We ran DFT-r2SCAN on Sc2AsSe (0001) (P63/mmc) (top layer a half-occupied layer of Se, then Sc) and found that its isotropic surface stress f (tensile positive) is -0.2 N/m.

We ran r2SCAN+rVV10 on BaCa2Sb2 (0001) (P-3m1) (top layer Ca, then Sb) and found that its isotropic surface stress f (tensile positive) is 0.8 N/m.

When Sc2Pt2In (110) (P4/mbm) (top layer a half-occupied layer of In, then Sc) is calculated with DFT-r2SCAN, the isotropic surface stress f (tensile positive) is 1.2 N/m.

When Mg3FeAl9Si5 (10-10) (P-62m) (top layer Mg, then Al) is calculated with DFT-r2SCAN, the isotropic surface stress f (tensile positive) is 0.9 N/m.